MnFe2Si in Fm-3m
functional: PBEsol
orbital contribution to the magnetic moment of the most magnetic element: 0.014 μB

WMn2Al in P4/mmm, with the lattice vectors of WMn2In
functional: LDA
orbital contribution to the magnetic moment of the most magnetic element: 0.032 μB